DFT results

r2SCAN+rVV10 gives tetrakis(dimethylamido)hafnium adsorbed on a full inhibitor layer of acetylacetone (enol) (bound by Hacac → C5H7O2* + ½ H2; 2.7 per nm²), less one molecule per cell, on clean (111) surface of copper (in-plane cell area 1.48 nm²) (remark: the inhibitors move aside, over an unknown barrier) a nearest-neighbour distance from the molecule's N to surface Cu of 2.09 Å, a nearest-neighbour distance from the molecule's Hf to surface Cu of 2.81 Å, a Hf height of the precursor above the pristine layer's top heavy atom of -0.9 Å and a total Bader charge of the adsorbed molecule of 0.06 e.